DFT results

KI (Fm-3m), (001) surface, 17.5 Å film | SCAN (remark: doubtful: it includes the strain energy of another functional's geometry) | surface energy σ: 0.11 J/m²; vs measured: surface energy 0.139 J/m² ((001) face, extrapolated to 0 K, cleavage or contact angle)